monoclinic zirconia (P2<sub>1</sub>/c), Ge–Sr complex (Ge<sub>Zr</sub>–Sr<sub>Zr</sub>), charge -1, spin 1/2, about C1 symmetry, nucleus: Sr with 7 O at 2.29 to 2.57 Å, part of the defect, 4.45 Å from the atom with the most spin by DFT-HSE06 (remark: this charge is never the stable one; the isotropic part lacks core polarization) → smallest-magnitude principal value of the ⁸⁷Sr hyperfine tensor -5.51 MHz, ⁸⁷Sr hyperfine principal value A<sub>2</sub> (ordered by magnitude) -5.53 MHz, strontium-87 hyperfine tensor eigenvalue with the largest absolute value -11.7 MHz
tetragonal SrTiO3 (I4/mcm), Ir on Ti's site, charge +1, spin 1, about C1 symmetry, nucleus: Sr with 12 O at 2.64 to 2.87 Å, 3.4 Å from the atom with the most spin by DFT-HSE06 (remark: some of the distortion may be the host's own; the isotropic part lacks core polarization) → smallest-magnitude principal value of the ⁸⁷Sr hyperfine tensor -0.45 MHz, ⁸⁷Sr hyperfine principal value A<sub>2</sub> (ordered by magnitude) -0.53 MHz, strontium-87 hyperfine tensor eigenvalue with the largest absolute value -1.01 MHz